First-principles data

Calculations on TiAl in R-3m with DFT (r2SCAN) yield a formation energy from the elements of -0.10 eV atom⁻¹. In experiments on TiAl (L10 (γ), P4/mmm), the formation enthalpy is -75.3 kJ/mol (298 K). With SCAN+rVV10, we obtain for In3Al2AsSb4 in I-4m2 (remark: doubtful: it includes the strain energy of another functional's geometry) a formation energy from the elements of -0.19 eV atom⁻¹. With r²SCAN+D3(BJ)-ATM, we obtain for a neutral Sr vacancy (16-fold site) in SrPd2Ga in R-3m (48-atom cell, from the pure elements) a formation energy E_f of 1.83 eV. Calculations on a (110)-oriented surface of MgZrPdAg in F-43m (13.9 Å film) with hybrid DFT (HSE06) yield a density of electronic states g(E) within roughly 0.2 eV on either side of the Fermi level of 0.474 states/eV per atom. With r²SCAN+SOC, we obtain for the point defect V_Ga[0] in MgZnGa in C2/m (24-atom cell, from the pure elements) (remark: doubtful: it includes the strain energy of another functional's geometry) a formation energy E_f of 0.52 eV. Calculations on a (110)-oriented surface of Cs2KIrH6 in Fm-3m (12.4 Å film) with hybrid DFT (HSE06) yield a theoretical minimum direct band gap of 2.819 eV. Calculations on Co2PtRh12 in I4/m with DFT (PBEsol) yield a formation energy from the elements of 0.02 eV atom⁻¹. With DFT (PBEsol), we obtain for the point defect Zn_Cu in CuSbF6 in P-31c (1 in 6) a substitution energy E_sub of -1.96 eV. With hybrid DFT (HSE06), we obtain for a (11-20)-oriented surface of Eu2H3Br in P-3m1 (4.0 Å film) a theoretical band gap E_g of 2.10 eV. Calculations on the point defect Be_B (5-fold site) in MgB4 in Pnma (1 in 32) with DFT (r2SCAN) (remark: doubtful) yield a substitution energy E_sub of 1.71 eV. Calculations on the point defect V_Ge[0] (site 3 of 5) in Sn3Ge5Si4 in Cm (36-atom cell, from the pure elements) with DFT (PBEsol) (remark: doubtful) yield a formation energy E_f of 1.50 eV. With DFT (r2SCAN), we obtain for the point defect Mn_Nb (site 1 of 2) in Nb3Ni5Sb5 in C2 (1 in 6) (remark: doubtful: the moment doesn't fit the electron count, so bands are partly filled on this k-mesh) a theoretical HOMO-LUMO gap of 0.000 eV. Calculations on a (10-10)-oriented surface of MgSc2SnO6 in P-3m1 (8.7 Å film) with hybrid DFT (HSE06) yield an ionisation energy of 6.27 eV. Calculations on Mg5ZnGeO8 in Immm with SCAN+rVV10 yield a formation energy from the elements of -2.70 eV atom⁻¹. With DFT (r2SCAN), we obtain for La3AlO in Pm-3m a volume of 25.5 Å³ per atom. With hybrid DFT (HSE06), we obtain for the point defect V_Nb[0] in K3NbSe2Te2 in Fmm2 (32-atom cell) a theoretical max. energy gap near E_F of 0.943 eV, a theoretical HOMO-LUMO gap of 0.943 eV, a total spin moment m_s of the cell of 1 μ_B and a largest atomic spin magnetic moment of 0.246 μ_B. With DFT (PBEsol), we obtain for the point defect V_Ba[0] in Ba2Ga3Sn5 in P-4m2 (30-atom cell) a density of electronic states g(E) within roughly 0.4 eV on either side of the Fermi level of 0.434 states/eV per atom. With DFT (r2SCAN), we obtain for the point defect Hg_In (site 7 of 8) in In8P4As3Sb in Cm (1 in 16) a cell parameter a of 28.27 Å, a b-axis length of 4.243 Å, a unit-cell edge length c of 7.437 Å, an average distance from the impurity site to the 4 nearest atoms of 2.631 Å and a ΔV/V (per-atom volumes) of -0.371 %. Calculations on ordered In0.25Ga0.75S in R3m with r²SCAN+D3(BJ) yield a cell parameter a of 3.653 Å and a unit-cell edge length c of 47.22 Å. With hybrid DFT (HSE06), we obtain for LiLuC2O6 in R-3 a theoretical max. energy gap near E_F of 6.570 eV and a theoretical HOMO-LUMO gap of 6.570 eV. With hybrid DFT (HSE06), we obtain for the (100) surface of Y2Zn2Al in P4/mbm (6.9 Å film) a density of electronic states g(E) within roughly 0.2 eV on either side of the Fermi level of 0.689 states/eV per atom. Calculations on Co3Cu4Al7 in P4/mmm with PBEsol+SOC (remark: doubtful) yield a density of electronic states g(E) within roughly 0.4 eV on either side of the Fermi level of 0.386 states/eV per atom, a largest atomic spin magnetic moment of 0.512 μ_B and a maximum magnitude of the site-projected orbital moment of 0.022 μ_B. Calculations on a neutral Si-on-Ge antisite (6-fold site) in ZrNi3Ge2Si2 in Pm (32-atom cell) with DFT (r2SCAN) yield an average displacement of first-nearest-neighbor atoms away from the defect site of -0.061 Å and a maximum host-atom displacement Δr_max of 0.937 Å. Calculations on ZrPdAs in P6_3/mmc with DFT (r2SCAN) yield a cell parameter a of 4.174 Å and a unit-cell edge length c of 14.27 Å.